Simulation summary

compound, symmetry, system, method, remark, result
(01-12) surface of InF₃, -, "ligand transfer F* + SiBr4 → Br* + SiFBr3, which hands Br to a top In atom (originally bonded to 6 F), in-plane supercell area: 1.17 nm2", RPBE//r2SCAN+rVV10, r2SCAN+rVV10 missed its lab check on barriers, intrinsic barrier from the adsorbed state 0.58 eV; ETS relative to the separated reactants 0.94 eV; reverse activation energy from the adsorbed products 1.16 eV
Cu3 cluster adsorbed on the clean (001) surface of monoclinic WO₃, -, lowest-energy 3D or upright configuration, r2SCAN+rVV10, -, "minimum intra-cluster Cu-Cu bond length 2.26 angstrom; shortest adsorbate–O(surface) distance 1.83 angstrom; overall charge state of the cluster from Bader charge analysis 0.86 e; sum of the Hirshfeld spin moments of the cluster atoms 0.0 μ_B; adhesion energy of the cluster to the support, without cluster relaxation energy (positive = attractive) 4.65 eV"
a-InGaZnO (In:Ga:Zn = 1:3:2), -, "Ga atom (bonded to 4 O at 1.82 to 2.00 Å), melt-quench model no. 6, without defects", r2SCAN with semicore states, such values missed their lab check; a learned potential made the glass, nuclear quadrupole coupling constant C_Q of ⁷¹Ga 28.5 MHz
the reaction Sc(CH3C(O)CHC(CH2)O)* → Sc* + CH3C(O)CHC(CH2)O* on Sc/Si-terminated ScSi(010) (axes c < a < b), -, -, harmonic transition-state theory on optB88-vdW//rev-vdW-DF2, the same calculation in rev-vdW-DF2 missed its lab check on barriers; the saddle has no imaginary mode on a rigid slab, "log10 of the rate constant of the forward reaction in s⁻¹ at 200 °C -6.7; log10 of the rate constant of the forward reaction in s⁻¹ at 300 °C -3.1; log10 of the rate constant of the forward reaction in s⁻¹ at 400 °C -0.6; log₁₀(k_−1/s⁻¹), reverse step, per site with θ = 1 for each reacting adsorbate, T = 300 °C 9.5"
"free-standing La₂O₃ (0001) thin film of 6 cation layers (hexagonal, P-3m1)", -, "Y-doped, 1 Y for La per 53 Å² cell, dopants in the topmost cation plane, bare, 2 × 2 lateral supercell, indexing cell 3.9 × 3.9 × 6.1 Å", r2SCAN+rVV10, not checked against measurements, "mean change on doping in the bond vectors of cation layer 1, counted from the face near the dopants 0.19 angstrom; mean change on doping in the bond vectors of cation layer 2, counted from the face near the dopants 0.14 angstrom; mean change on doping in the bond vectors of cation layer 3, counted from the face near the dopants 0.05 angstrom; mean change on doping in the bond vectors of cation layer 4, counted from the face near the dopants 0.03 angstrom; mean change on doping in the bond vectors of cation layer 5, counted from the face near the dopants 0.02 angstrom; mean change on doping in the bond vectors of cation layer 6, counted from the face near the dopants 0.02 angstrom"
corundum (alumina), -, "nitrogen substituting for oxygen (NO), net magnetization 1 μB (q = 0), 0 μB (q = -1)", DD-r2SCAN, "such barriers missed their lab check, and real ones can be far lower", "activation barrier for capture of a hole at charge -1, Marcus model 0.99 eV"
Si vacancy near the Si₄O₅N₂/Si(001) interface, -, "depth 7.7 Å in Si (interface 1), site coordinated by 4 Si", HSE, one site in one model; a nearby site is lower; a lower state of another sort isn't counted; a broken-symmetry spin state; this method missed its lab check, "energy of the +1/0 charge transition level above the valence-band maximum of silicon 0.08 eV; thermodynamic transition level (+1/0), energy below the conduction band minimum of Si 1.05 eV; (+1/0) charge transition level above the a-Si₄O₅N₂ VBM 2.60 eV; depth of the (+1/0) defect level below the conduction band edge of amorphous Si₄O₅N₂ 3.41 eV"
a-In₂O₃, -, "reaction In-O + NH3 → In-NH2 + H-O of one molecule with one In-O bond, site picked for a low product: 2.15 Å bond, attacked In coordinated by 6 O, leaving O coordinated by 4 In at 95°, 103°, 124° to the bond", PBE0-D3(BJ) on r2SCAN+rVV10 geometries, not checked against measurements; a learned potential made the glass; the search is unsure in glasses with a metal, ΔE(free molecule + empty glass → pre-reaction complex) 0.67 eV
"substitutional germanium (Ge_Si) near the interface in an amorphous SiO₂-on-InGaZnO₄ stack, both layers amorphous", -, "0.9 Å into the amorphous SiO2 from interface 2, at a site bonded to 4 O, Fermi level at the VBM of amorphous InGaZnO4, against Ge and Si", r²SCAN, one site in one model; not checked against measurements, defect formation energy in charge state 0 3.53 eV
gaseous BMe2(NSi2H6), -, name: (disilylamino)dimethylborane, binary-encounter-Bethe (BEB) theory on G0W0 levels//ωB97X-D3(BJ), not checked against measurements, Maxwellian electron-impact ionization rate coefficient at Te = 2 eV 3.3e-16 m³/s; Maxwellian electron-impact ionization rate coefficient at Te = 3 eV 3.3e-15 m³/s; Maxwellian electron-impact ionization rate coefficient at Te = 5 eV 2.4e-14 m³/s; Maxwellian electron-impact ionization rate coefficient at Te = 10 eV 1.3e-13 m³/s
interstitial oxygen near the interface between amorphous ZrO₂ and the underlying amorphous Al₂O₃, -, "in amorphous Al₂O₃, 4.9 Å away from interface 1, relaxed coordination 2 × Al + 1 × O in charge state +2 and 4 × Al in charge state -2", r²SCAN, one site in one model; includes a wider rearrangement of the stack; the same calculation in HSE06 missed its lab check, (0/-2) charge transition level above the a-ZrO₂ VBM 1.18 eV
clean InN(0001) surface with indium adatoms in a (2×2) arrangement, -, "reaction AlCH3(g) → AlCH3* (adsorption of a growth species), 1.30 nm² simulation cell", r2SCAN+rVV10, not checked against measurements, ΔE_ads (negative when energetically favorable) -3.01 eV
the gas-phase ion-pair formation e⁻ + WF6(thf) → WF6⁻ + THF⁺ + e⁻, -, thf: tetrahydrofuran, ωB97M-V//ωB97X-D3(BJ), not checked against measurements, thermochemical reaction threshold ΔE(0 K) 6.30 eV
isolated Co adatom on Ru(0001) whose top layer contains Mg at a fraction of 1/4, -, -, GGA-PBEsol, the added element's arrangement is assumed, energy change on exchange with a surface atom 0.711 eV
a-InGaZnO (In:Ga:Zn = 3:2:1), -, "In atom (neighbours O at 2.05, 2.22, 2.29, 2.36, 2.42 and 2.51 Å; nearest metal Zn at 3.04 Å; 2.57 Å from the defect) with the most spin in its sphere at an O vacancy holding one H (charge 0; as H on metal; the missing O was bonded to 4 In; nearest metals In at 2.1 Å, In at 2.1 Å, In at 2.1 Å, In at 2.6 Å and In at 2.9 Å)", LAK on r2SCAN geometries, not checked against measurements; a learned potential made the glass; it may ionize in a larger cell; the isotropic part lacks core polarization; this form is never the stable one in HSE06, isotropic hyperfine constant A_iso of ¹¹⁵In 2659 MHz; principal ¹¹⁵In hyperfine coupling constant of least magnitude 2594 MHz; ¹¹⁵In HFCC (intermediate-magnitude principal component) 2595 MHz; ¹¹⁵In hyperfine coupling tensor principal component (largest in magnitude) 2787 MHz
otherwise pristine AlN(10-10) surface, -, "reaction NH3(g) + C2H5* → NH2* + C2H6(g) (exchange with a surface group; the molecule's H atom bonds to the surface group's C atom, and the rest of the molecule stays on the surface) at a surface Al atom, an adjacent nitrogen terminated by hydrogen, lateral cell area 1.23 nm²", r2SCAN+rVV10, "its k-points omit Γ, so the gap may be too wide", "post-reaction slab LUMO (vs. vacuum, any volatile product removed) -2.04 eV"
gaseous SbCl3(PMe3), -, name: trichloro(trimethylphosphine)antimony, PBE0-D3(BJ)//ωB97X-D3(BJ), not checked against measurements, vertical IP 8.69 eV; first adiabatic ionization energy (cation fragmented but still loosely held together) 7.76 eV; EA_adiab 1.40 eV; vertical electron detachment energy of the anion 2.50 eV
OH-covered SiO₂ (101) surface (α-cristobalite model) with 4.9 (Si-O)3Si-OH groups per nm², -, "etch step (*O)SiF3 + HF(g) + NH3(g) → *OH + NH3(g) + SiF4(g) (HF breaking the last Si-O back bond, with NH3 as the proton's relay; once the site has reacted with 2 HF), in-plane supercell area: 1.63 nm2", r2SCAN+rVV10, this method missed its lab check on barriers; a higher saddle may lie on the way; a lower path may exist, "intrinsic barrier from the adsorbed state 0.96 eV; ETS relative to the separated reactants -0.99 eV; reverse barrier from an intermediate 0.52 eV; overall activation energy with desorption included, taken as the largest climb from any state to a later one 1.79 eV"
a-InGaZnO (In:Ga:Zn = 1:4:1), -, "O atom (bonded to 3 Ga at 1.83 to 1.94 Å), melt-quench model no. 8, without defects", r2SCAN with semicore states, such values missed their lab check; a learned potential made the glass, ¹⁷O NMR quadrupolar coupling parameter C_Q 5.88 MHz
2-atom Re cluster on Si(100)-(2×1):H with one H on each dimer atom, -, "most stable isomer identified, with any surface reaction", r2SCAN+rVV10, "this method missed its lab check; it reacts with the surface, and a lower structure may well be missing", "per-atom energy with the bulk metal as zero 2.60 eV; per-atom atomization energy of the supported cluster, to free atoms and the bare surface 5.36 eV"
HfO₂ (hafnium oxide), Pca2₁, "lanthanum substituting for hafnium paired with a missing oxygen atom (LaHf–VO), lowest-energy configuration for each charge state", DD-r2SCAN, the supercell may bias an open shell's anisotropy; not checked against measurements, "algebraically smallest eigenvalue of Pij, the elastic dipole tensor, in the 0 charge state (positive if the crystal expands) 10.4 eV; intermediate principal elastic dipole component, charge 0 (sign convention: positive = expansive) 13.0 eV; maximum eigenvalue of the elastic dipole tensor Pij for q = 0 (positive = expansive) 14.9 eV"
gaseous FeCp(SiH3)(CO), -, name: carbonyl(cyclopentadienyl)(silyl)iron, binary-encounter-Bethe (BEB) theory on G0W0 levels//ωB97X-D3(BJ), not checked against measurements, peak total electron-impact ionisation cross-section 22.8 Å²; energy of the electron-impact ionisation cross-section maximum 80 eV
bare Ir(111), -, "C atom (bonded to 3 H and C; one of 4 alike) of intact adsorbed Hf(NEtMe)4, coverage 0.63 per nm²", r2SCAN+rVV10, -, C–H bond length 1.09 angstrom; C–C bond length 1.53 angstrom; height relative to the topmost heavy atom of the surface before adsorption 6.3 angstrom
"near-interfacial V_O defect containing 2 added H atoms, a-Al₂O₃ on a-SiO₂", -, distance from interface 1 into the amorphous Al₂O₃: 5.2 Å, r²SCAN, one site in one model; a nearby site is lower; a lower state of another sort isn't counted; includes a wider rearrangement of the stack; a lower structure may be missing; not checked against measurements, "binding energy of 2 H atoms relative to separate interstitials 2.1 Å into amorphous Al₂O₃ (positive if bound), Fermi level in the middle of the amorphous Al₂O₃ band gap 2.75 eV"
transition state of the gas-phase addition MoO2(acac)2 + BH3 → MoH(O)(BH2O)(acac)2, -, "singlet path, step 2 of 2; acac: acetylacetonate", ωB97X-D3(BJ), -, absolute value of the imaginary frequency 232 1/cm; net charge of the first reactant fragment from Hirshfeld population analysis 0.02 e
prereaction complex for gas-phase formation of Pt(CH₃S)Cl(CO)₂ and HCl from PtCl₂(CO)₂ and CH₃SH by protonolysis, -, multiplicity: singlet, ωB97X-D3(BJ), -, entropy relative to the separated reactants at 298 K and 1 bar -139.9 J/(mol K); net charge of the first reactant fragment from Hirshfeld population analysis -0.02 e
Ge(111)-H surface with 6.4 nm⁻² of additional adsorbed H on top of one H per top Ge atom, -, in-plane supercell area: 1.25 nm2, rev-vdW-DF2//r2SCAN+rVV10, "a rebuilt layer, which a real surface needn't reach; r2SCAN+rVV10 missed its lab check on level shifts", "vacuum-level shift ΔE_vac from the unmodified surface, with the slab-interior potential as reference -0.01 eV"
the gas-phase protolysis Ti(CH3)Cl3 + CH3OH → Ti(CH3O)Cl3 + CH4, -, -, PBE0-D3(BJ)//ωB97X-D3(BJ), the same calculation in ωB97M-V missed its lab check on transition metals' reaction enthalpies, ΔH of reaction at 298 K -173.2 kJ/mol
reaction Ni(cyclo[CCHCHCHCH])(NO)* → Ni(NO)* + cyclo[CCHCHCHCH]* on Ni/Si-terminated NiSi(010) (axes b < a < c), -, -, harmonic transition-state theory on r2SCAN+rVV10//rev-vdW-DF2, "the same calculation in rev-vdW-DF2 missed its lab check on barriers; an adsorbate's ring lies on the surface, and has nearly left its metal", log10 of the rate constant of the forward reaction in s⁻¹ at 200 °C 11.5; log10 of the rate constant of the forward reaction in s⁻¹ at 300 °C 11.7; log10 of the rate constant of the forward reaction in s⁻¹ at 400 °C 11.8
β-gallium oxide, -, "germanium substituting for gallium paired with titanium substituting for gallium (GeGa–TiGa), charge +1, spin 1/2, on the Ga site with 4 O at a mean 1.84 Å and the Ga site with 6 O at a mean 2.00 Å, about C1 symmetry, nucleus: Ge with 4 O at 1.75 to 1.77 Å, part of the defect, 3.34 Å from the atom with the most spin", HSE, "rough, as it's sensitive to the k-mesh; the isotropic part lacks core polarization", isotropic ⁷³Ge hyperfine constant -9.64 MHz; ⁷³Ge dipolar hyperfine constant T (A∥ = a_iso + 2T) -0.26 MHz
amorphous oxide of In and Ga in the atomic ratio 1:5, -, "O atom (neighbours Ga at 1.87 Å (which has 4 O), Ga at 1.98 Å (4 O), Ga at 1.99 Å (4 O), In at 2.28 Å (6 O); H at 2.28 Å; 2.28 Å from the defect) at an O vacancy holding two H (charge 0; as two H on metals; the missing O was bonded to 3 Ga; nearest metals Ga at 2.0 Å, Ga at 2.1 Å, Ga at 2.5 Å, Ga at 3.4 Å and In at 3.5 Å)", r2SCAN ΔSCF, not checked against measurements; a learned potential made the glass, ΔBE(O 1s) relative to the O mean in the defect-free film 0.34 eV
"SiH₂I₂* → SiHI₂* + H* step on Ni-terminated δ-Ni₂Si(100), indexed with b < a < c, at an Cl precoverage of 5.7 nm⁻²", -, periodic surface cell of 1.05 square nanometres, RPBE//rev-vdW-DF2, an adsorbed state may be short-lived; it may split as it lands, activation energy from the adsorbed reactant 0.23 eV